First-principles data

AgIn3Sb2Te2 (P-4m2) was studied in the RPA on the volume (on r²SCAN's orbitals), where its volume by the RPA equals 33.82 Å³ per atom. Sc2MgO (R-3m) was studied in r2SCAN, where its computed band gap equals 0.00 eV. Within r2SCAN, ZnIn2SnP4 (I-4) is found to have a computed band gap of 1.07 eV. Within r2SCAN, GeLuPd (P-62m) is found to have a computed band gap of 0.00 eV. K3PO4 (Pnma) was studied in HSE06, where its computed least direct gap equals 5.82 eV. Ta4Ti (C2/m) was studied in r2SCAN, where its magnetic moment equals 0.00 μB per atom. Within r2SCAN, CuMg2InSe4 (Cm) is found to have a magnetic moment of 0.00 μB per atom. Within r²SCAN+U+rVV10, Ni2V4O9 (Cc) is found to have a shear modulus of 90 GPa and a Young's modulus of 237 GPa. Co3Lu2Ru (R-3m) was studied in r2SCAN, where its formation energy equals -0.27 eV per atom. Within LDA against the same mixture relaxed again, Ta4ZnB (P4/mcc) (compare: mixture) is found to have an energy in LDA above the mixture of its competing phases of 12 meV per atom. NbTaTc2 (Fm-3m) was studied in r2SCAN, where its formation energy equals -0.50 eV per atom. Within HSE06, In2Se2S (R3m) is found to have a computed band gap of 1.58 eV. Within r²SCAN+rVV10, α-SSn is found to have a shear modulus of 22 GPa and a Young's modulus of 54 GPa. Measurements on it find a shear modulus of 14.5 GPa (ultrasonic pulse echo) and a Young's modulus of 39.6 GPa (ultrasonic pulse echo). stannite Cu2MnSnS4 (I-42m) was studied in r²SCAN+U, where its density equals 4.31 g/cm³. Measurements on it find a density of 4.38 g/cm³ (tetragonal). MnPd7 (110) (Fm-3m) was studied in r2SCAN, where its surface energy equals 1.78 J/m². BaO2Pb (C2/c) was studied in AFQMC on cohesion (against r²SCAN), where its correction by AFQMC to the cohesive energy equals 0.05 eV per atom. Within r2SCAN, In2O9Y4 (P21/c) is found to have a volume of 14.7 Å³ per atom. Sc4Pt7Ga6 (Im-3m) was studied in r2SCAN, where its formation energy equals -1.09 eV per atom. Within r2SCAN, P2Sc3 (Pnma) is found to have a shear modulus of 63 GPa and a Young's modulus of 156 GPa. Within r2SCAN, CMoNb (Fdd2) is found to have a shear modulus of 142 GPa and a Young's modulus of 364 GPa. La3SiSn (Cmmm) was studied in r²SCAN+rVV10, where its volume equals 30.8 Å³ per atom. Ti3Pd5 (P4/mmm) was studied in r2SCAN, where its magnetic moment equals 0.00 μB per atom. Within r²SCAN+U, LaMo2O6 (P21) is found to have a largest atomic moment of 1.05 μB, a magnetisation of 0.00 T and a lead of parallel spins over the best other order of -3 meV per magnetic atom. CoGe2MgO6 (C2/c) was studied in r²SCAN+U, where its formation energy equals -2.06 eV per atom.